With HSE06-D3(BJ)//r2SCAN+rVV10, we obtain for the reaction O-H* + Ru(cymene)(chd) → O-Ru(chd)(cymene·H)* (Ru(cymene)(chd) = (1,3-cyclohexadiene)(p-cymene)ruthenium) at a full inhibitor layer of (dimethylamino)trimethylsilane (bound by SiMe3(NMe2) + H* → SiC3H9* + C2H7N; 0.7 per nm²) on methylated amorphous SiO2 as a model for SiOCH, with 2.8 Si–CH3 nm⁻² and 1.4 OH nm⁻² (1.45 nm² of surface per supercell) (remark: not checked against measurements; an unconfirmed saddle; one patch of a glass that a learned potential made; the slab may have a lower form) an apparent barrier (transition state vs. separated reactants) of 1.53 eV, an activation barrier relative to the adsorbed state of 2.43 eV and a ΔE‡ shift of the TS level by the inhibitor (inhibited − uninhibited, best site on each) of 0.69 eV.
With rev-vdW-DF2//r2SCAN+rVV10, we obtain for the reaction [C2H2N3]* + Hf(NMe2)4 → NMe2* + [C2H2N3]Hf(NMe2)3* (Hf(NMe2)4 = tetrakis(dimethylamido)hafnium) at a full inhibitor layer of 1,2,4-triazole (bound by triazole + OH* → C2H2N3* + H2O; 4.2 per nm²), less one molecule per cell, on amorphous HfO2 with 6.7 OH per nm² (1.19 nm² cell) (remark: not checked against measurements; from a constrained structure, not a true saddle; one patch of a glass that a learned potential made) an apparent barrier (transition state vs. separated reactants) of 0.24 eV and an activation barrier relative to the adsorbed state of 1.26 eV.
With rev-vdW-DF2//r2SCAN+rVV10, we obtain for the reaction [C2H3O2]* + Hf(NMe2)4 → NMe2* + [C2H3O2]Hf(NMe2)3 (Hf(NMe2)4 = tetrakis(dimethylamido)hafnium) at a full inhibitor layer of acetic acid (bound by AcOH + NH2* → C2H3O2* + NH3; 4.3 per nm²) on amorphous Si3N4 with 4.3 NH2 and 4.3 NH per nm² (1.16 nm² cell) (remark: not checked against measurements; an unconfirmed saddle; its edge-sharing tetrahedra may be unusually reactive; one patch of a glass that a learned potential made; the slab has a lower form) an apparent barrier (transition state vs. separated reactants) of 1.00 eV and an activation barrier relative to the adsorbed state of 1.70 eV.
With rev-vdW-DF2//r2SCAN+rVV10, we obtain for the reaction Hf(NMe2)4 → Hf(NMe2)3* + NMe2* (Hf(NMe2)4 = tetrakis(dimethylamido)hafnium) at a full inhibitor layer of acetic acid (bound by AcOH → C2H3O2* + ½ H2; 7.4 per nm²), less one molecule per cell, on bare W(110) (1.48 nm² cell) (remark: not checked against measurements; from a constrained structure, not a true saddle; the inhibitors move aside, over an unknown barrier) an apparent barrier (transition state vs. separated reactants) of 3.68 eV, an activation barrier relative to the adsorbed state of 4.12 eV and a ΔE‡ shift of the TS level by the inhibitor (inhibited − uninhibited, best site on each) of 6.68 eV.
Calculations on the reaction [C4H9O3P]H* + HfCl4 → [C4H9O3P]HfCl3* + HCl at a full inhibitor layer of butylphosphonic acid (bound by BuPO3H2 + OH* → PC4H10O3* + H2O; 5.4 per nm²), less one molecule per cell, on amorphous Al2O3 with 7.2 OH/nm² (1.11 nm² of surface per supercell) with r2SCAN+rVV10 (remark: not checked against measurements; one patch of a glass that a learned potential made; the reference layer relaxed to a lower form; the slab has a lower form) yield an apparent barrier (transition state vs. separated reactants) of -0.18 eV and an activation barrier relative to the adsorbed state of 0.68 eV.
With optB88-vdW//r2SCAN+rVV10, we obtain for the reaction [C5HF6O2]* + Ru(tmm)(CO)3 → [C5HF6O2]Ru(tmm)(CO)2* + CO (Ru(tmm)(CO)3 = tricarbonyl(trimethylenemethane)ruthenium) at a full inhibitor layer of hexafluoroacetylacetone (enol) (bound by Hhfac → C5HO2F6* + ½ H2; 2.8 per nm²), less one molecule per cell, on bare TiN(100) (1.78 nm² cell) (remark: not checked against measurements; a structure isn't fully relaxed; from a constrained structure, not a true saddle; its electronic state is in doubt) an apparent barrier (transition state vs. separated reactants) of 2.45 eV and an activation barrier relative to the adsorbed state of 3.25 eV.
Calculations on the reaction TiCl4 → TiCl3* + Cl* at a full inhibitor layer of acetylacetone (enol) (bound by Hacac → C5H7O2* + ½ H2; 2.5 per nm²) on bare Ru(0001) (1.57 nm² cell) with rev-vdW-DF2//r2SCAN+rVV10 (remark: not checked against measurements; from a constrained structure, not a true saddle; other bonds change too; the inhibitors move aside, over an unknown barrier; the top may be a constrained point on the way into the layer) yield an apparent barrier (transition state vs. separated reactants) of -0.37 eV and a ΔE‡ shift of the TS level by the inhibitor (inhibited − uninhibited, best site on each) of 2.40 eV.
With rev-vdW-DF2//r2SCAN+rVV10, we obtain for the reaction Mo(MeCp)(CO)2(NO) → O* + C8H7MoNO2* (Mo(MeCp)(CO)2(NO) = dicarbonyl(methylcyclopentadienyl)(nitrosyl)molybdenum) at a full inhibitor layer of butanethiol (bound by BuSH → C4H9S* + ½ H2; 5.9 per nm²) on bare Mo(110) (1.54 nm² cell) (remark: not checked against measurements; the top may be a constrained point on the way into the layer) an apparent barrier (transition state vs. separated reactants) of 3.80 eV and a ΔE‡ shift of the TS level by the inhibitor (inhibited − uninhibited, best site on each) of 9.95 eV.
With HSE06-D3(BJ)//r2SCAN+rVV10, we obtain for the reaction C4H9S* + H2 → BuSH + H* at a full inhibitor layer of butanethiol (bound by BuSH + OH* → C4H9S* + H2O; 5.6 per nm²) on Cu2O(100) with 5.6 bridging OH per 100 Å² (model for the native oxide on copper) (1.43 nm² of surface per supercell) (remark: r2SCAN+rVV10 missed its lab check on layers' densities and losses; a higher saddle may lie on the way) an apparent barrier (transition state vs. separated reactants) of 1.84 eV and a max ΔE‡ from a minimum on the path of 1.39 eV.
Calculations on the reaction Ru(dmbd)(CO)3 → Ru(dmbd)(CO)2* + CO* (Ru(dmbd)(CO)3 = tricarbonyl(2,3-dimethylbutadiene)ruthenium) at a full inhibitor layer of acetylacetone (enol) (bound by Hacac → C5H7O2* + ½ H2; 2.7 per nm²), less one molecule per cell, on bare Cu(111) (1.48 nm² cell) with r2SCAN+rVV10 (remark: not checked against measurements; from a constrained structure, not a true saddle; the inhibitors move aside, over an unknown barrier) yield an apparent barrier (transition state vs. separated reactants) of -0.83 eV and an activation barrier relative to the adsorbed state of 0.21 eV.